formula; space group; system; method; result
TiRuP; No. 189; -; r2SCAN; "shear elastic modulus 109 GPa; Young's modulus E 284 GPa; Poisson's ratio σ 0.30; calculated density 7.29 g/cm³; K 235 GPa; AU 0.05"
TiVIn2; P4/mmm; -; r2SCAN; maximum ρλ over the transport axes 24.1 ×10⁻¹⁶ Ω m²
Fr2NaIrF6; Fm-3m; -; r2SCAN; "mean net atomic charge of Fr from Bader analysis 0.94 e; mean net atomic charge of Na from Bader analysis 0.92 e; mean net atomic charge of Ir from Bader analysis 1.69 e; mean net atomic charge of F from Bader analysis -0.75 e"
Cs₆WAs₄; No. 186; -; r2SCAN+rVV10; "E_hull 0.0 meV atom⁻¹; E_coh 2.87 eV per atom; calculated density 4.69 g/cm³; formation enthalpy with spin-orbit coupling -0.571 eV per atom"
TlCoF₄; No. 15; -; r2SCAN+U; volume 15 Å³ per atom
Sc₄ZnSnN₂; No. 187; 119Sn nuclear gamma resonance (NGR) spectrum; r2SCAN; "isomer shift at Sn nuclei (CaSnO₃ or SnO₂ standard) 2.13 mm/s; tin quadrupole splitting Δ 2.70 mm/s; principal component of the electric field gradient at the tin site -32.6 ×10²¹ V/m²; Sn quadrupolar asymmetry parameter ηQ 0.00"
BaLaFeTiO6; F-43m; -; r2SCAN+U; average electron effective mass 2.50 mₑ
SrPa₄O₁₀; No. 139; -; r2SCAN; "L* (CIELAB colour) 39; a* coordinate in CIELAB color space 0.00; CIELAB b* -8; CIELAB chroma C* 8"
SrEuCl₂F₂; No. 99; -; r2SCAN shifted to the HSE06 gap; "direct-transition absorption onset at α = 1 × 10⁴ cm⁻¹ 3.60 eV; computed absorption onset relative to the band gap 0.24 eV; direct-transition absorption onset at α = 10 × 10⁴ cm⁻¹ 4.64 eV; direct absorption coefficient at 589 nm 0.00 per μm; ideal solar cell efficiency for a 0.5 μm thick absorber with direct absorption only 1.0 %"
CaY2Ga2; P4/mbm; -; r2SCAN; "Ca magnetic moment 0.09 μB; Y magnetic moment 0.11 μB"
Rb2TiCl4F2; C2/m; -; r2SCAN+SOC; "spin splitting of the valence band 0.00 meV; valence-band spin-splitting coefficient α 0.00 eV Å; magnitude of the conduction-band spin splitting 0.00 meV; coefficient α of the linear-in-k spin splitting in the conduction band 0.00 eV Å"
BiFe₂I₈; No. 8; -; r2SCAN+U+rVV10; "TN 23 K; mean-field ordering temperature 37 K; Weiss constant θ -52 K; magnon bandwidth 5.3 meV; maximum magnon velocity 2.6 km/s; min. magnon speed 1.5 km/s"
Zr₂TiNi₃PdAs₄; No. 6; -; r2SCAN; "plasma frequency ωp 1.06 eV; square root of the mean-square Fermi velocity 1.93 ×10⁵ m/s; interconnect figure of merit ρλ 92.4 ×10⁻¹⁶ Ω m²; ħω_p,min 0.85 eV; highest plasma frequency ωp in any direction 1.22 eV; resistivity scaling figure of merit ρλ for the best axis 74.9 ×10⁻¹⁶ Ω m²"
Y2MoO5; Pnma; -; r2SCAN+U; "depth of the opposite-spin VBM below the overall VBM 1.66 eV; energy separation between the spin-up and spin-down conduction band minima 0.14 eV"
Ca₄Au₅Ge₃; No. 8; -; r2SCAN; "plasma frequency ωp 2.67 eV; square root of the mean-square Fermi velocity 3.91 ×10⁵ m/s; interconnect figure of merit ρλ 33.3 ×10⁻¹⁶ Ω m²; ħω_p,min 1.55 eV; highest plasma frequency ωp in any direction 3.83 eV; resistivity scaling figure of merit ρλ for the best axis 16.3 ×10⁻¹⁶ Ω m²"
NaAt; Fm-3m; -; r2SCAN shifted to the HSE06 gap+SOC; "direct absorption coefficient at 589 nm 0.00 per μm; ideal solar cell efficiency for a 0.5 μm thick absorber with direct absorption only 11.2 %"